rev-vdW-DF2//r²SCAN+rVV10 gives the reaction PH3(g) + H* → PH2* + H2(g) (exchange with a surface group; the two bonds swap partners) at a surface Si atom on H-terminated Si(001)-(2×1) with one subsurface P atom directly below the reaction site (cell cross-section 2.36 nm² parallel to the surface) (remark: not checked against measurements) an adsorption energy before reaction (negative if bound) of -0.22 eV, a reaction energy (from the separated reactants to the separated products) of -0.32 eV, a reaction energy (from the separated reactants to the adsorbed products, before desorption) of -0.36 eV and a desorption energy of the gaseous product of 0.04 eV.
HSE06 on r²SCAN+rVV10 geometries predicts that wurtzite Al0.75Sc0.25N with La on 16.7% of the cation sites ((0001) film at +2% biaxial strain, one quasi-random Al28Sc12La8N48 cell, uniform polarization reversal through the layered hexagonal structure) has a computed band gap (at the transition state) of 2.24 eV.
HSE06 gives the Si_Ga–Va_Ga center in monoclinic IGZO (space group #10) (Ga and Zn ordered in rows, charge -1, spin 1/2, about C1 symmetry, nucleus: O with 3 In at 2.09 to 2.11 Å, 3.17 Å from the atom with the most spin) (remark: this charge is never the stable one) an isotropic ¹⁷O hyperfine coupling a of -5.01 MHz, an axial ¹⁷O hyperfine coupling b (A∥ = a + 2b) of -4.14 MHz, a quadrupole coupling eQVzz/h of ¹⁷O of 3.19 MHz, a field-gradient asymmetry η of 0.06, a net spin on the atom (in its Voronoi cell) of 0.022 electrons and a net s spin on the atom (in its PAW sphere) of 0.001 electrons.
HSE06 predicts that a Ge DB (back bonds: 2 Ge, 1 O) + F near the HfO2/Ge(001) interface (0.3 Å inside the Ge from interface 2, where its bottom (001) surface meets HfO2) (remark: one site in one model) has a net spin moment (charge state 0) of 0.00 μB, a length of the F atom's shortest bond, to Ge (charge state 0) of 1.718 Å and an intrinsic atomic orbital (IAO) charge of the F atom (charge state 0) of -0.49 e.
RPBE//rev-vdW-DF2 predicts that OH* dissociation to H* and O* on the Rh(111) surface (remark: not checked against measurements) has a reaction energy (each species adsorbed separately) of -0.30 eV.
RPBE ΔSCF on r²SCAN+rVV10 geometries gives a surface Ni atom (bonded to 4 Si, and to Cl of the adsorbate; 0.2 Å above the adsorbate-free surface's top heavy atom) beside reacted AlMe2Cl (split into CH3AlCl (on Ni and Si) and CH3 (on Si)) on bare NiSi(010), in the setting Pnma, whose b is the shortest axis (coverage 0.89 per nm²) (remark: its lab check passed, but had no case like this; the thin slab distorts; the surface is metastable, as it has a lower form; its calibration, in a metal, may not carry over; other products may be lower) a core-level Ni 2p3/2 binding energy (from the Fermi level, calibrated to one measured line) of 852.77 eV.
scalar-relativistic r²SCAN gives a single gas-phase pair of neutral Cu and Kr atoms (lowest electronic state identified) a highest occupied orbital energy (0.6 Å apart) of -2.34 eV, a highest occupied orbital energy (0.7 Å apart) of -2.53 eV, a highest occupied orbital energy (0.8 Å apart) of -2.53 eV, a highest occupied orbital energy (0.9 Å apart) of -2.78 eV, a highest occupied orbital energy (1 Å apart) of -3.07 eV and a highest occupied orbital energy (1.1 Å apart) of -3.30 eV.
LC-ωPBE-D3(BJ)/SMD//B3LYP-D4 with no outer waters predicts that aqueous complex formation ([Sn(H2O)5]^2+ + C3H3N2^- = [Sn(C3H4N2)(OH)(H2O)2]^+ + 2 H2O) (ligand, in any protonation state: pyrazole) (remark: the same calculation in ωB97M-V/SMD missed its lab check; the method's mean absolute error on like measurements is 8.8 log units) has a log10 of the binding constant at 25 °C of 25.8.